[DFT-r2SCAN] orthorhombic YTlO3 (Ibca): minimum direct band gap in r2SCAN (starting point of the model) = 1.20 eV